Simulation summary

formula, symmetry, theory, result
Cr2Pt9Ag, P4/mmm, r²SCAN, largest on-site spin moment (sphere-integrated) 3.17 μ_B
SrMg2BiSb, "P3m1, No. 156", r²SCAN+rVV10, Bader partial charge averaged over Sr sites 1.43 e; Bader partial charge averaged over Mg sites 1.54 e; Bader partial charge averaged over Bi sites -2.22 e; Bader partial charge averaged over Sb sites -2.28 e
CaNi4Zn, "F-43m, No. 216", r²SCAN, ⟨V_Bader⟩(Ca) 11.3 Å³; ⟨V_Bader⟩(Ni) 13.6 Å³; ⟨V_Bader⟩(Zn) 14.5 Å³
Sc5Ru2, "C2/c, No. 15", r²SCAN, bulk modulus K 80 GPa
LaPt2Sb2, P4/nmm, r²SCAN, ⟨V_Bader⟩(La) 23.0 Å³; ⟨V_Bader⟩(Pt) 24.3 Å³; ⟨V_Bader⟩(Sb) 21.8 Å³
Au3AlSn, "C2/m, No. 12", r²SCAN, spectral width of the indefinite-permittivity range 0.00 eV; interband ε2 averaged over 800–2500 nm 56
Sr4Bi2O, "P21/m, No. 11", r²SCAN+rVV10 shifted to the HSE06 gap, computed optical absorption onset relative to Eg 0.24 eV; threshold energy for direct absorption of 10 per micrometer 1.78 eV; direct absorption coefficient at 589 nm 16 per μm; photovoltaic efficiency limit of a 0.5 μm film from direct optical transitions 15.4 %
CaScGe, "P4/nmm, No. 129", r²SCAN, density of states at the Fermi level 0.14 per eV per atom